DFT results

| Crystal | Space group | Theory | Volume [Å³ per atom] |
|---|---|---|---|
| Cd2SSe | P3m1, no. 156 | PET-OMAD-S (machine-learned potential) | 26.4 |
| Bi2TiAlO6 | Amm2, no. 38 | DFT (PBEsol) | 11.8 |